{"formula": "LiCu₃Ru₂S₆", "sg": "C2/m", "xc": "PBE", "mean bond length between the Li site and its 6 nearest neighbours [Å]": 2.708}